Computed values

Within BEEF-vdW on rescaled rev-vdW-DF2 geometries, a substitutional Sn atom in the top layer of Ta(110) (remark: the same calculation in rev-vdW-DF2 missed its lab check on pure metals) is found to have a substitution energy E_sub (Sn from solid α-Sn, Ta to solid Ta) of -1.39 eV and a segregation energy relative to the equivalent site 4.6 Å below the surface (negative if this site is favored) of -1.32 eV.
Within RPBE on rescaled rev-vdW-DF2 geometries, the CoSi2(110) slab with one Ru atom substituted at the Co site 1.9 Å below its Co/Si-terminated surface (remark: the same calculation in rev-vdW-DF2 missed its lab check on pure metals; metastable, as the impurity lies lower away from the site) is found to have a substitution energy ΔE_sub (Ru source: solid Ru, Co sink: bulk ferromagnetic Co) of 0.66 eV and a segregation energy relative to the equivalent site 3.8 Å below the surface (negative if this site is favored) of -0.05 eV.
the NiSi(010) slab with one Cu atom substituted at the Ni site 5.0 Å below its Ni/Si-terminated surface (b < a < c setting) was studied in rev-vdW-DF2 (remark: this method missed its lab check on pure metals), where its substitution energy ΔE_sub (Cu source: solid Cu, Ni sink: bulk ferromagnetic Ni) equals 1.28 eV.
H in place of one Ir atom 2.2 Å below the Ir(111) surface (H sits at the side of the vacancy, whose formation is included) was studied in BEEF-vdW on rescaled rev-vdW-DF2 geometries (remark: the same calculation in rev-vdW-DF2 missed its lab check on pure metals), where its substitution energy (H taken from gaseous ½ H2, Ir returned to solid Ir) equals 1.53 eV and its segregation energy relative to the equivalent site 4.4 Å below the surface (negative if this site is favored) equals -0.70 eV.